{"formula": "argutite (germanium dioxide)", "case": "(Cl_O–Va_O) defect complex, in the lowest form on its migration path", "xc": "DFT (PBEsol)", "remark": "the pair may not be bound; a rival form or path lies close; not checked against measurements", "relaxation volume of the defect with charge +3, electron chemical potential at the VBM [Å^3]": 16.2, "V_rel (q = +3, EF = CBM) [Å^3]": 41.0}
{"formula": "reaction SiH2SiH2* → 2 SiH2* on Si-terminated Mo3Si(110) precovered with 5.9 O per nm²", "case": "1.35 nm² cell", "xc": "rev-vdW-DF2", "remark": "this method missed its lab check on clean surfaces' barriers; the saddle has no imaginary mode on a rigid slab; the layer rearranges into a higher form than its reference, and a lower one may exist", "ΔETS relative to the clean surface (gas-phase reference for both) [eV]": 0.01}
{"formula": "ZB gallium arsenide", "case": "(Se_As–Va_Ga) defect complex, charge 0, spin 1, about Cs symmetry, nucleus: Ga with 4 As at 2.46 to 2.48 Å, 4.52 Å from the atom with the most spin, mean of 2 alike", "xc": "r2SCAN on HSE06 geometries", "remark": "the ground state is unsure; the isotropic part lacks core polarization; in a test radical the isotropic part was over 25% off the all-electron value", "A_iso(⁶⁹Ga) [MHz]": 17.3, "axial hyperfine coupling constant b of ⁶⁹Ga (with A∥ = a + 2b) [MHz]": 4.61}
{"formula": "diffusion of Pt along the Ru(0001)–TiN(111) coincidence boundary, TiN being Ti-terminated", "case": "matched at 16:13 surface cells, rotated by 13.9°, TiN strained by 0.3% and 0.3%", "xc": "RPBE", "remark": "the same calculation in r2SCAN missed its lab check; an idealized interface", "energy barrier for migration along [2-1-10] of the pair formed by Pt on a Ru site and a Ru vacancy [eV]": 2.25, "energy barrier for migration along [01-10] of the pair formed by Pt on a Ru site and a Ru vacancy [eV]": 2.25}
{"formula": "Zr2Al2O7 in the amorphous state", "case": "reaction Zr-O + NH3 → Zr-NH2 + H-O of one molecule with one Zr-O bond, at one 2.17 Å bond picked as typical, with the attacked Zr bonded to 8 O, and the leaving O to 1 Al and 2 Zr at angles of 97° and 112° to the bond", "xc": "PBE0-D3(BJ) on r2SCAN+rVV10 geometries", "remark": "barely checked against measurements; a learned potential made the glass; other bonds change too; probably about 0.2 eV too low, to judge by coupled cluster on molecules; the search is unsure in glasses with a metal; the attacked bond doesn't fully break", "energy of the activated complex relative to the free gas and the bare glass [eV]": 3.69}
{"formula": "the aqueous cleavage of the Si-Cl bond of Si(SiH3)3-Cl (a cluster model of silicon after a halogen's etch) by acid hydrolysis with H3O⁺", "case": "no further explicit waters, etchant at 1 mol/L, direct path with no adduct", "xc": "DLPNO-CCSD(T)/CBS//B3LYP-D4 plus ωB97M-V/SMD solvation", "remark": "this method missed its lab check; with so few waters the separated reactants lie too high, so the etchant seems too reactive", "ΔGRC relative to isolated reactants (T = 25 °C) [kJ mol⁻¹]": 31.2, "ΔG‡ relative to separated reactants (Si-O forming, Si-Cl breaking, H transfer, 25 °C) [kJ mol⁻¹]": 202.0, "ΔG of the product complex vs. separated reactants (25 °C) [kJ mol⁻¹]": 70.0}
{"formula": "silicon carbide (SiC)", "sg": "P63mc, no. 186", "case": "Si_C at an a-type edge threading dislocation, 4H polytype, Burgers vector 1/3⟨11-20⟩, line along [0001], glide plane (1-100), lowest core structure found, one defect per 10.1 Å of line", "xc": "HSE06 on r2SCAN geometries", "remark": "the same calculation in r2SCAN missed its lab check in Si; the clean core has a lower form, which was corrected for; may not be converged with the cell's size; a better reconstructed core would probably bind less", "defect–dislocation binding energy for q = 0, positive for attraction [eV]": 5.61, "defect–dislocation binding energy for q = +1, positive for attraction [eV]": 6.59}
{"formula": "MnCl2 (10-14) surface", "case": "reaction MnH* + Cl* + H2(g) → MnH2* + HCl(g) at a top Mn atom (originally bonded to 5 Cl), 1.58 nm² cell", "xc": "ωB97M-V//r2SCAN+rVV10", "remark": "not checked against measurements; a state may be metastable", "energy of reaction for ligand uptake [eV]": 2.06}